First-principles data

## tetragonal SrTiO3 (I4/mcm), interstitial O, in the growth that favours it most
r²SCAN with HSE06 band edges results
remark: further charges may be stable; By its imaginary polar vibration the perfect crystal would distort at 0 K, and these numbers are for the undistorted form
E_f(q = 0, EF = E_VBM): 2.81 eV
E_f(q = -1, EF = E_VBM): 5.31 eV
E_f(q = -2, EF = E_VBM): 7.09 eV

## Pt5InP (P4/mmm, #123), dilute Si solute
r²SCAN results
remark: it replaces P; with a chemical potential of -1.84 eV for the replaced atom
solution energy E_sol (elemental solute reference): -2.71 eV